DFT results

optB88-vdW run on ordered Hg0.25Cd0.75O in Pmmm, +3% uniaxial strain along [010] finished: strain-induced change in total energy = 3.348 meV atom⁻¹, σ_uniaxial (tensile > 0) = 2.696 GPa
r²SCAN run on BaAl2SiSe6 in P1 finished: maximum zone-centre vibrational frequency of the computational cell = 439.2 cm^-1
AM05 run on Ti2NbSn in Cmcm finished: electronic density of states near the Fermi level (within about 0.2 eV) = 0.913 states/eV per atom
SevenNet-0 (machine-learned potential) run on Ta6O in C2/m, -2.4% biaxial strain in the (001) plane (remark: without LO-TO splitting) finished: maximum zone-center phonon frequency (no LO-TO splitting) = 322 cm^-1